Compound	Symmetry	Theory	Result	lab value
MgAg6Zn6	Immm, no. 71	DFT-r2SCAN	density 8.40 g/cm³; energy above competing phases 9 meV/atom; cohesive energy 2.20 eV/atom; states at Fermi level 0.27 per eV per atom	-
β-Rh2As	-	DFT-PBEsol	density 11.07 g/cm³; energy above competing phases 62 meV/atom; states at Fermi level 0.70 per eV per atom	-
ZnInAsSe	Pmn21, no. 31	r2SCAN+rVV10	density 5.48 g/cm³; energy above competing phases 31 meV/atom; cohesive energy 3.08 eV/atom	-
As2Te2S	P21/c, no. 14	r2SCAN+rVV10	density 5.04 g/cm³; energy above competing phases 53 meV/atom; cohesive energy 2.84 eV/atom	-
Zr4SiC3	P63/mmc	DFT-r2SCAN	density 6.06 g/cm³; energy above competing phases 54 meV/atom; cohesive energy 7.22 eV/atom; states at Fermi level 0.24 per eV per atom	-
Gd3Ga5O12 garnet	-	DFT-r2SCAN	density 7.10 g/cm³; energy above competing phases -44 meV/atom; cohesive energy 5.79 eV/atom	density = 7.05 g/cm³ (garnet, from specific gravity)
PrRh2Pb	Pmma, no. 51	DFT-r2SCAN	density 10.51 g/cm³; energy above competing phases -14 meV/atom; states at Fermi level 0.61 per eV per atom	-
La4SiO2	R-3m, no. 166	DFT-r2SCAN	density 6.04 g/cm³; energy above competing phases 240 meV/atom; cohesive energy 5.50 eV/atom; states at Fermi level 0.43 per eV per atom	-
K3Au5In	Imma, no. 74	DFT-r2SCAN	density 8.65 g/cm³; energy above competing phases -3 meV/atom; cohesive energy 2.83 eV/atom; states at Fermi level 0.28 per eV per atom	-
IrB	P-6m2, no. 187	DFT-r2SCAN	density 15.67 g/cm³; energy above competing phases 46 meV/atom; cohesive energy 6.87 eV/atom; states at Fermi level 0.41 per eV per atom	-
La24Al7MoO48	Cm, no. 8	DFT-PBEsol	density 5.95 g/cm³; energy above competing phases 63 meV/atom	-
tetragonal Ta5Si3	-	DFT-PBEsol	density 13.17 g/cm³; energy above competing phases 41 meV/atom; states at Fermi level 0.48 per eV per atom	density = 13.06 g/cm³ (X-ray)
HfTi3N4	Pm-3m, no. 221	DFT-r2SCAN	density 7.76 g/cm³; energy above competing phases 37 meV/atom; cohesive energy 6.85 eV/atom; states at Fermi level 0.41 per eV per atom	-
LiGdZn2Ge2	P63/mmc	DFT-r2SCAN	density 6.83 g/cm³; energy above competing phases 18 meV/atom; cohesive energy 3.22 eV/atom; states at Fermi level 0.19 per eV per atom	-
DyFeO3	Pnma	r2SCAN+U	density 7.87 g/cm³; energy above competing phases -19 meV/atom	density = 7.816 g/cm³ (single crystal, X-ray density, X-ray diffraction)
La16MnCu15Sb32	I-42m, no. 121	r2SCAN+rVV10	density 7.44 g/cm³; energy above competing phases 0 meV/atom; cohesive energy 4.32 eV/atom; states at Fermi level 0.27 per eV per atom	-